* cubic antiperovskite Ca$_{3}$AsN(100) surface, top layer a half-occupied layer of Ca$_{2}$N, then CaAs: r²SCAN shift of the outer N atoms toward the vacuum, relative to the slab midplane -0.15 Å
* Cd$_{4}$MgTe$_{5}$(1110) surface (I$\bar{4}$m2, #119), top layer Cd4MgTe5, then Cd4MgTe5: r²SCAN+rVV10 shift of the outer Te atoms toward the vacuum, relative to the slab midplane 0.21 Å, shift of the outer Cd atoms toward the vacuum, relative to the slab midplane -0.60 Å, shift of the outer Mg atoms toward the vacuum, relative to the slab midplane -0.56 Å
* V$_{3}$TiO$_{8}$(010) surface (Cm, #8), top layer V3TiO8, then V3TiO8: r²SCAN shift of the outer Ti atoms toward the vacuum, relative to the slab midplane -0.03 Å
* IrRuO$_{4}$(100) surface (Cmmm, #65), top layer O, then RuIrO$_{2}$: r²SCAN shift of the outer O atoms toward the vacuum, relative to the slab midplane -0.03 Å